According to GGA-PBEsol, a gallium dopant on a nickel site in Ti2Ni (No. 227) (1 in 8) has an energy of substitution of -0.02 eV. According to SG4, an aluminum dopant on a zinc site (next to 9 Ni and 3 Zn) in Ni3Zn4 (No. 176) (1 in 16) has an energy of substitution of -0.90 eV. At the PET-OMat-S (machine-learned potential) level, an yttrium dopant on a scandium site (6-fold site) in Sc8C3NS3 (No. 166) (1 in 16) shows an energy of substitution of 0.49 eV. At the HSE level, an indium dopant on a zinc site (site 1 of 2) in CrZn6 (No. 139) (1 in 24) (remark: doubtful: it includes the strain energy of another functional's geometry) shows an energy of substitution of 0.26 eV. At the r²SCAN level, a tellurium dopant on an arsenic site in SrCaCu2As2 (No. 164) (1 in 8) shows an energy of substitution of 0.67 eV. At the LDA level, a copper dopant on a ruthenium site in VRuCoSi3 (No. 160) (1 in 4) (remark: doubtful: it includes the strain energy of another functional's geometry) shows an energy of substitution of 0.50 eV. According to LDA, a fluorine dopant on a nitrogen site in Zr4BN2 (No. 63) (1 in 12) (remark: doubtful: it includes the strain energy of another functional's geometry) has an energy of substitution of 0.58 eV. According to r²SCAN+rVV10, a gallium dopant on an aluminum site (next to 2 Co and 6 Fe) in FeCoAl2 (No. 51) (1 in 16) (remark: doubtful: it includes the strain energy of another functional's geometry) has an energy of substitution of 0.10 eV. At the BLYP level, Au substituting for Pt (9-fold site) in HfPt2NiSi4 (Pm) (1 in 8) (remark: doubtful: it includes the strain energy of another functional's geometry) shows an energy of substitution of 1.39 eV. At the HSE06+D3(BJ) level, a carbon dopant on a selenium site (site 1 of 4) in 4H(a)-TaSe2 (1 in 32) (remark: doubtful: the cells may differ in a second way, such as a distortion that only some of them made, so their differences needn't come from the stated change) shows an energy of substitution of 2.63 eV. At the PET-MAD-S 1.6 (machine-learned potential) level, Sn substituting for Ga in BaMgGa (P4/nmm) (1 in 8) shows an energy of substitution of -0.83 eV. At the HSE level, Al substituting for Pt (8-fold site) in Pt2AuZn7 (P3m1) (1 in 6) shows an energy of substitution of 1.74 eV. At the MACE-MPA-0 (machine-learned potential) level, a chlorine dopant on a carbon site in Ta2GaC MAX phase (No. 194) (1 in 8) shows an energy of substitution of 4.00 eV. At the LDA level, a tantalum dopant on a tin site in fluorite-type PtSn2 (1 in 16) (remark: doubtful: it includes the strain energy of another functional's geometry) shows an energy of substitution of 0.51 eV. According to HSE, N substituting for O (next to 5 Hf and 1 Zr) in Hf3ZrO (P1) (1 in 6) has an energy of substitution of 1.50 eV. At the GGA-PBEsol level, an iridium dopant on a ruthenium site in RuNi7 (No. 225) (1 in 4) shows an energy of substitution of -0.46 eV. According to LDA, a silicon dopant on a carbon site in Ti6CSb2 (No. 189) (1 in 6) (remark: doubtful: it includes the strain energy of another functional's geometry) has an energy of substitution of -1.02 eV. At the HSE level, an indium dopant on a mercury site in Cu2HgGeSe2Te2 (No. 5) (1 in 4) shows an energy of substitution of 0.10 eV. At the r²SCAN level, a cadmium dopant on an aluminum site in Sc3Pt2Al (No. 12) (1 in 6) shows an energy of substitution of 0.50 eV. At the r²SCAN+D3(BJ) level, Cl substituting for Te in ZrNbSe2Te2 (P2/m) (1 in 8) shows an energy of substitution of -1.55 eV. At the LDA level, a chlorine dopant on a tellurium site (next to 3 In) in AgIn5Te8 (No. 111) (1 in 16) (remark: doubtful: it includes the strain energy of another functional's geometry) shows an energy of substitution of -0.33 eV. According to GGA-PBEsol, a cadmium dopant on a magnesium site (next to 3 In, 3 Ir, 4 Mg and 1 Ni) in Mg4IrNiIn2 (No. 187) (1 in 16) has an energy of substitution of 0.21 eV. At the MACE-MPA-0 (machine-learned potential) level, Al substituting for Sn (next to 1 Ge and 3 Sn) in Sn5Ge7 (P3) (1 in 15) shows an energy of substitution of 0.22 eV. At the PET-OMat-S (machine-learned potential) level, a platinum dopant on a gold site in HfAu2Al (No. 225) (1 in 16) shows an energy of substitution of -0.98 eV. According to r²SCAN, a phosphorus dopant on a selenium site (site 1 of 3) in CdHg3Se4 (No. 31) (1 in 16) has an energy of substitution of 1.55 eV. At the SevenNet-l3i5 (machine-learned potential) level, an oxygen dopant on a fluorine site in Rb2OsF2Br4 (No. 12) (1 in 8) shows an energy of substitution of 0.69 eV. At the AM05 level, a selenium dopant on a sulfur site (site 2 of 3) in Pb2STe (No. 1) (1 in 6) (remark: doubtful: it includes the strain energy of another functional's geometry) shows an energy of substitution of -0.14 eV. At the GGA-PBEsol level, a niobium dopant on a titanium site in Ti2MoGe6 (No. 21) (1 in 8) shows an energy of substitution of 0.30 eV. According to AM05, a gold dopant on a tantalum site in Ta2O5 (No. 65) (1 in 8) (remark: doubtful: it includes the strain energy of another functional's geometry) has an energy of substitution of 13.14 eV. At the LDA level, a selenium dopant on a tellurium site in ZnSb2Te (No. 160) (1 in 7) (remark: doubtful: it includes the strain energy of another functional's geometry) shows an energy of substitution of -0.38 eV. According to PET-OMat-S (machine-learned potential), a manganese dopant on a cobalt site in Mo2IrCo (No. 123) (1 in 8) has an energy of substitution of 0.13 eV. At the GGA-PBEsol level, a calcium dopant on a lanthanum site in La2C2N4O (No. 15) (1 in 8) shows an energy of substitution of 3.07 eV.